Calculated properties

the gas-phase dissociation CH2(SiMe3)2 → (CH3)3SiCHSi(CH3)3 + H, parent molecule: bis(trimethylsilyl)methane; r2SCAN-D4//ωB97X-D3(BJ) (remark: not checked against measurements); bond strength (BDE, 0 K): 3.97 eV